Computed values

tetragonal PdPt2 [I4/mmm] by r2SCAN => net magnetization 0.35 Bohr magnetons per atom
rhombohedral NaSn2(AsO4)3 [R-3c] by HSE06 => computed E_g 4.11 eV
tetragonal Co2CrAl [P4/mmm] by r2SCAN => E_f -0.17 eV atom⁻¹
hexagonal Mg15Al [P-6m2] by r2SCAN => mean Bader effective charge Q_B of Al -3.90 e